First-principles data

formula, symmetry, theory, avg. Im ε_inter for λ from 800 to 2500 nm
Al2CuMo, Cmmm, DFT (r2SCAN), 24